Computed values

r2SCAN+rVV10 run on CeRbTe2 (space group R-3m), (10-14) facet finished: E_surf = 0.38 J/m^2
r2SCAN+U run on Mo7Ca8Ba8SeF56 (space group P1), (001) facet finished: E_surf = 0.45 J/m^2
r2SCAN+rVV10 run on OsPbO3 (space group Fd-3m), (110) facet finished: E_surf = 1.22 J/m^2
r2SCAN run on Ga2BaO4 (space group P6_3), (10-12) facet finished: E_surf = 1.19 J/m^2